{"formula": "a-InGaZnO4 (6.9 OH/nm²)", "case": "Co atom (in a molecule with no bond to the surface; bonded to 7 C) of intact adsorbed CoCp(CO)2, surface coverage 0.86 nm⁻²", "xc": "r2SCAN ΔSCF on r2SCAN+rVV10 geometries", "remark": "not checked against measurements; one small patch, and a learned potential made the glass; the surface is metastable, as it has a lower form; less sure for a transition metal in a compound", "core-level Co 2p3/2 binding-energy shift (relative to Co bonded to 7 C in gaseous CoCp(CO)2) [eV]": -0.30, "initial-state part of the Co 2p3/2 shift (relative to Co bonded to 7 C in gaseous CoCp(CO)2) [eV]": 0.75, "final-state (screening) part of the Co 2p3/2 shift (relative to Co bonded to 7 C in gaseous CoCp(CO)2) [eV]": -1.05}
{"formula": "uncovered (0001) face of cobalt", "case": "surface Co atom (bonded to 9 Co, and to C of the adsorbate; 0.2 Å above the adsorbate-free surface's top heavy atom) beside intact adsorbed MgCp2, surface coverage 1.19 nm⁻²", "xc": "RPBE ΔSCF on r2SCAN+rVV10 geometries", "remark": "its lab check passed, but had no case like this; partly dissociated, with a bond stretched by over 18%; at best metastable, as a reacted form is lower; about the mean of a spin-split line", "core-level Co 2p3/2 binding-energy shift (relative to the substrate's own line) [eV]": -0.19}
{"formula": "uncovered (110) face of molybdenum", "case": "Co atom (bonded to 3 C and N, and to 3 Mo of the surface) of intact adsorbed Co(CO)3(NO), surface coverage 0.89 nm⁻²", "xc": "PBEsol ΔSCF on r2SCAN+rVV10 geometries", "remark": "not checked against measurements; less sure for a transition metal in a compound", "core-level Co 2p3/2 binding-energy shift (relative to Co bonded to N and 3 C in gaseous Co(CO)3(NO), after adding the adsorbate-free surface's work function) [eV]": -3.68}
{"formula": "uncovered (111) face of iridium", "case": "Co atom (bonded to N and 3 C) of intact adsorbed Co(CO)3(NO), surface coverage 0.98 nm⁻²", "xc": "r2SCAN ΔSCF on r2SCAN+rVV10 geometries", "remark": "not checked against measurements; at best metastable, as a reacted form is lower; less sure for a transition metal in a compound", "core-level Co 2p3/2 binding-energy shift (relative to Co bonded to N and 3 C in gaseous Co(CO)3(NO), after adding the adsorbate-free surface's work function) [eV]": -3.13, "initial-state part of the Co 2p3/2 shift (relative to Co bonded to N and 3 C in gaseous Co(CO)3(NO), after adding the adsorbate-free surface's work function) [eV]": -0.48, "final-state (screening) part of the Co 2p3/2 shift (relative to Co bonded to N and 3 C in gaseous Co(CO)3(NO), after adding the adsorbate-free surface's work function) [eV]": -2.65}
{"formula": "uncovered (110) face of tungsten", "case": "Co atom (bonded to 7 C, and to W of the surface) of intact adsorbed CoCp(CO)2, surface coverage 0.88 nm⁻²", "xc": "r2SCAN ΔSCF on r2SCAN+rVV10 geometries", "remark": "not checked against measurements; at best metastable, as a reacted form is lower; less sure for a transition metal in a compound", "core-level Co 2p3/2 binding-energy shift (relative to Co bonded to 7 C in gaseous CoCp(CO)2, after adding the adsorbate-free surface's work function) [eV]": -2.29, "initial-state part of the Co 2p3/2 shift (relative to Co bonded to 7 C in gaseous CoCp(CO)2, after adding the adsorbate-free surface's work function) [eV]": 1.02, "final-state (screening) part of the Co 2p3/2 shift (relative to Co bonded to 7 C in gaseous CoCp(CO)2, after adding the adsorbate-free surface's work function) [eV]": -3.31}